Calculated properties

WC predicts that GaSn3 (Fm-3m) (remark: doubtful) has a mean magnitude of the group velocity on the Fermi surface of 9.191 10⁵ m/s.
AM05 predicts that CuTi (Cmcm) (remark: doubtful) has a mean magnitude of the group velocity on the Fermi surface of 2.487 10⁵ m/s.
r2SCAN meta-GGA predicts that Ag2InSn (Cmmm) (biaxially strained by +1% in the (010) plane) has a mean magnitude of the group velocity on the Fermi surface of 11.81 10⁵ m/s, an E(ε) − E(0) of 1.310 meV per atom and an average in-plane stress (σ_xx + σ_yy)/2 (tensile > 0) of 0.999 GPa.
DFT-LDA gives Ru3Ir (Pmm2) (remark: doubtful) a mean magnitude of the group velocity on the Fermi surface of 5.414 10⁵ m/s.
PW91 gives ZrN (P-6m2) (remark: doubtful) a mean magnitude of the group velocity on the Fermi surface of 3.079 10⁵ m/s.
DFT (PBEsol) predicts that cubic ReO3 (+1.5% biaxial strain in (110), no Poisson relaxation) has a mean magnitude of the group velocity on the Fermi surface of 8.338 10⁵ m/s, an E(ε) − E(0) of 10.14 meV per atom and an average in-plane stress (σ_xx + σ_yy)/2 (tensile > 0) of 8.318 GPa.
r2SCAN meta-GGA predicts that AlB2-type CaSi2 (P6/mmm) (remark: doubtful) has a mean magnitude of the group velocity on the Fermi surface of 6.925 10⁵ m/s.
PW91 gives bcc Cd (remark: doubtful) a mean magnitude of the group velocity on the Fermi surface of 14.03 10⁵ m/s and an energy with respect to the hexagonal close-packed structure of 69.71 meV per atom.
DFT (PBEsol) gives CrMnTe2 (P-3m1) (same cell size and shape as CrFeTe2) a mean magnitude of the group velocity on the Fermi surface of 2.220 10⁵ m/s, a spin polarisation near the Fermi level of -36.29 % and a maximum local spin moment of 2.661 μ_B.
DFT (PBEsol) predicts that omega-phase Ti (P = 2 GPa) has a mean magnitude of the group velocity on the Fermi surface of 2.382 10⁵ m/s.
LAK gives TiTaN2 (P4/mmm) (remark: doubtful) a mean magnitude of the group velocity on the Fermi surface of 8.345 10⁵ m/s.
r2SCAN meta-GGA predicts that ZrTiN2 (P-6m2) (biaxially strained by +1.5% in the (0001) plane) (remark: doubtful) has a mean magnitude of the group velocity on the Fermi surface of 4.077 10⁵ m/s.